First-principles data

formula, symmetry, case, functional, remark, result
VNICl3, "P-1, #2", "atomically thin sheet, 2 layers", HLE17, doubtful, harmonic average of the effective mass of holes over crystal directions 2.020 mₑ
Pd3Te, "I-4, #82", -, DFT (PBEsol), -, ΔE_f -0.24 eV per atom
Ti2EuBaO5, "I4mm, #107", -, DFT (r2SCAN), -, volume per atom 13.5 Å3/atom
RhPdZnGa, -, "(110) film, about 8 Å thick, with Cd for the outermost Ga", hybrid DFT (HSE06), doubtful, density of states within about 0.2 eV of the Fermi energy 0.308 states/eV per atom